Task: estimate the r2SCAN result for Ca2MnIr4Ga3 [P-4m2].
Answer: average atomic basin volume of calcium from Bader analysis 13.2 Å3, average atomic basin volume of manganese from Bader analysis 12.8 Å3, average atomic basin volume of iridium from Bader analysis 25.1 Å3 and average atomic basin volume of gallium from Bader analysis 13.9 Å3